compound  system  theory  remark  In 1s BE shift (initial state only) vs. mean In BE of the defect-free film [eV]  In 1s binding energy shift in the initial-state approximation, relative to the same atom without the defect [eV]
InGaZnO$_4$ with an amorphous structure  In atom (bonded to 6 O; 2.70 Å from the defect) at interstitial H (charge +1; as a hydroxyl; nearest metals In at 2.5 Å, In at 2.7 Å, Ga at 2.7 Å, Ga at 2.9 Å and In at 3.1 Å)  r²SCAN  not checked against measurements; a learned potential made the glass; without the cell's charged background, about 0.2 eV higher per unit of positive charge; with the core hole its sign may differ  0.17  0.23
In$_2$O$_3$ with an amorphous structure  In atom (bonded to 6 O; 3.89 Å from the defect) at an O vacancy (charge 0; the missing O was bonded to 3 In; nearest metals In at 1.7 Å, In at 2.0 Å, In at 2.6 Å, In at 3.8 Å and In at 3.8 Å)  r²SCAN  not checked against measurements; a learned potential made the glass; it may ionize in a larger cell; with the core hole its sign may differ  -0.12  -0.09
amorphous In-Ga-Zn oxide (In:Ga:Zn = 10:1:1)  In atom (with a share of the trapped electrons; neighbours O at 2.08, 2.16, 2.30 and 2.34 Å; nearest metal Ga at 3.25 Å; 1.74 Å from the defect) at an O vacancy (charge 0; the missing O was bonded to 4 In; nearest metals In at 1.7 Å, In at 2.3 Å, In at 2.6 Å, In at 2.7 Å and Ga at 3.4 Å)  r²SCAN  not checked against measurements; a learned potential made the glass; it may ionize in a larger cell; with the core hole its sign may differ  0.22  0.16
amorphous In-Ga oxide (In:Ga = 3:1)  In atom (with a share of the trapped electrons; neighbours O at 2.10, 2.17, 2.20 and 2.47 Å; nearest metal In at 2.86 Å; 2.66 Å from the defect) at interstitial H (charge -1; as a hydroxyl; nearest metals Ga at 2.4 Å, Ga at 2.5 Å, In at 2.7 Å, Ga at 2.8 Å and In at 3.0 Å)  r²SCAN  not checked against measurements; a learned potential made the glass; it may ionize in a larger cell; metals trap two of the electrons, and in HSE06 such forms are almost never as stable as charge +1; includes a lasting rearrangement of the glass; without the cell's charged background, about 0.2 eV higher per unit of positive charge; with the core hole its sign may differ  0.26  0.20